α-cristobalite SiO2(101) at a coverage of 4.9 F/nm², recoil ejection of Si from the surface, individual trajectory of silicon recoiling perpendicularly outward from 2.44 Å below the slab's highest atom, initial kinetic energy 32.23 eV, 4 Si–O bonds to the surface, 0 K, 1.63 nm² cell / r2SCAN molecular dynamics / restoring force F acting on the recoiling Si atom at 3.71 fs: 13.35 eV/Å / restoring force F acting on the recoiling Si atom at 7.8 fs: 4.57 eV/Å / restoring force F acting on the recoiling Si atom at 11.4 fs: 6.51 eV/Å / restoring force F acting on the recoiling Si atom at 16.03 fs: 7.77 eV/Å / restoring force F acting on the recoiling Si atom at 21.25 fs: 6.54 eV/Å / restoring force F acting on the recoiling Si atom at 27.21 fs: 6.21 eV/Å